First-principles data

With PBEsol, we obtain for Pb_{In} in rhombohedral InCoF₆ [R-3] (1 in every 4 substituted) a density of electronic states g(E) within roughly 0.4 eV on either side of the Fermi level of 0.458 states/eV per atom, a spin polarization ratio near the Fermi energy of -98.26 %, a net spin magnetisation per cell of 15 μB and a maximum spin magnetic moment on a single atom of 3.051 μB.
Calculations on In_{Pd}[0] (site 2 of 2) in tetragonal Pd₄AuIn₃ [P4/mmm] (supercell of 32 atoms) with PBEsol yield a density of electronic states g(E) within roughly 0.4 eV on either side of the Fermi level of 0.344 states/eV per atom.
Calculations on hexagonal Zr₃MnAl₃Si₂ [P-62m] with HISS yield a density of electronic states g(E) within roughly 0.4 eV on either side of the Fermi level of 0.315 states/eV per atom.
Calculations on Ta_{Ti} (12-fold site) in tetragonal Ti₅Te₄ [I4/m] (1 in every 15 substituted) with r2SCAN yield a density of electronic states g(E) within roughly 0.4 eV on either side of the Fermi level of 0.776 states/eV per atom.
With HSE06, we obtain for Pt_{V} in A15 V₃Pd (1 in every 24 substituted) a density of electronic states g(E) within roughly 0.4 eV on either side of the Fermi level of 0.791 states/eV per atom.
Calculations on Nb_{Ta} (site 5 of 5) in rhombohedral Ta₅WTiC₇ [R3m] (5% Nb doping) with PBEsol (remark: doubtful: the cell may not be fully relaxed) yield a density of electronic states g(E) within roughly 0.4 eV on either side of the Fermi level of 0.327 states/eV per atom.
Calculations on Si_{Al} (next to 1 Al) in monoclinic Ca₅Al₄ [C2/m] (1 in every 16 substituted) with HSE06 yield a density of electronic states g(E) within roughly 0.4 eV on either side of the Fermi level of 0.522 states/eV per atom.
With HSE06, we obtain for V_{Ba}[0] (next to 3 Ag) in rhombohedral Ba₈AuAg₃ [R-3m] (supercell of 24 atoms) a density of electronic states g(E) within roughly 0.4 eV on either side of the Fermi level of 0.932 states/eV per atom.